First-principles data

[HSE] hexagonal Ta4Ru3 in P6/mmm (remark: doubtful: it includes the strain energy of another functional's geometry): enthalpy of formation = -0.22 eV/atom
[HSE] tetragonal ScNi2Si3 in I4/mmm, under uniaxial strain of +3% in the [100] direction: calculated energy gap = 0.00 eV
[optB88-vdW] HfZrTa6Ge4 in Amm2: density of states within about 0.4 eV of the Fermi energy = 0.409 states/eV per atom
[r²SCAN] monoclinic Mo2Cr2C3 in C2/m, under uniaxial strain of -0.75% in the [010] direction: density of states within about 0.2 eV of the Fermi energy = 0.641 states/eV per atom, energy relative to the unstrained structure = 0.615 meV atom⁻¹, uniaxial stress σ (positive in tension) = -2.666 GPa